According to r2SCAN shifted to the HSE06 gap, K2AgAuF6 (I4/mmm) has a refractive index at 589 nm of 1.10.
At the r2SCAN level, Au-197 Mossbauer data on tetragonal AuRh2La2 (P4/mbm) shows a quadrupole splitting (Au) of 3.59 mm/s, a field gradient Vzz (Au) of 33.8 ×10²¹ V/m² and a field gradient's asymmetry (Au) of 0.00.
At the r2SCAN with HSE06 band edges level, W_Ta in hexagonal Ta7BiO19 (P-6c2) (2c site (1/3, 2/3, 0)) shows a zero phonon line (hole capture at charge 0) of 3.47 eV, a relaxation energy (hole capture at charge 0) of 0.74 eV, a mean phonon energy (hole capture at charge 0) of 84 meV, a lower bound on the Huang Rhys factor (hole capture at charge 0) of 8.7, a classical barrier to nonradiative capture (hole capture at charge 0) of 2.53 eV and an emission peak if radiative (hole capture at charge 0) of 2.73 eV.
According to r2SCAN+rVV10, monoclinic Hg2RbS2Br (P21/m) has a quadrupole coupling size (Hg) of 656 MHz and a highest NQR line (Hg) of 329 MHz.
At the r2SCAN level, triclinic V2RhAg2Se6 (P-1) shows a hole mass (at 5° from [110]) of 0.33 m_e, a hole mass (at 16° from [1−10]) of 1.5 m_e and a hole mass (at 9° from c) of 3.2 m_e.
According to r2SCAN + spin-orbit coupling, rhombohedral ZnIr2Co (R3m) has an orbital moments (spins along a, Co) of 0.056 μB.
At the GW (G0W0 from r2SCAN) level, trigonal Ag2SrSe2 (P-3m1) shows a calculated band gap of 1.80 eV.
At the r2SCAN + spin-orbit coupling level, rhombohedral CrCuSe2 (R3m) shows an orbital moments (spins along c, Cr) of 0.001 μB and an orbital moments (spins along a, Cr) of -0.003 μB.
At the r2SCAN with HSE06 band edges level, Ga_i in orthorhombic GaMg2PN4 (Pmn21) shows a transition level above valence band (+3/+1) of 2.13 eV and a transition level below conduction band (+3/+1) of 1.92 eV.
At the r2SCAN with HSE06 band edges level, Mo_Sb in trigonal BaSb2O6 (P-31m) shows a unpaired electrons (charge -1) of 2.
According to r2SCAN, Au-197 Mossbauer data on tetragonal AuRu2Nb3 (P4/mmm) has a quadrupole splitting (Au) of -1.14 mm/s, a field gradient Vzz (Au) of -10.7 ×10²¹ V/m² and a field gradient's asymmetry (Au) of 0.00.
At the HSE06 level, a nearest-neighbor Cl_O–Hf_Al pair in sapphire (Al2O3) (remark: the host may rearrange around Cl_O–Hf_Al(-3); some electrons of Cl_O–Hf_Al(-3) may be the host's own; a lower state of Cl_O–Hf_Al(-3) may be missing; the host may rearrange around Cl_O(-1); some electrons of Hf_Al(-2) may be the host's own) shows a binding energy (positive if they attract) (Fermi level at the conduction band's bottom) of 1.73 eV.